DFT results

rhombohedral TaS<sub>2</sub> (tantalum(IV) sulfide) (space group R-3m) was studied in r²SCAN, where its density of states within about 0.4 eV of the Fermi level equals 0.461 states/eV per atom.